Simulation summary

As measured, WS2 (R3m) has an optical gap of 2.07 eV (3R). HSE06 predicts that 3R-tungsten disulphide (R3m) has a computed band gap of 1.6 eV.
SevenNet-l3i5 (machine-learned potential) gives rhombohedral YCoH6 (R-3m) an atomic volume of 7 Å3/atom.